Computed values

AlHI* → AlH* + I* on Mo(110) by harmonic transition-state theory on optB88-vdW//rev-vdW-DF2 (remark: the same calculation in rev-vdW-DF2 missed its lab check on barriers) -> log10 of the backward rate constant in s⁻¹ (300 °C, per site at unit coverages) 9.1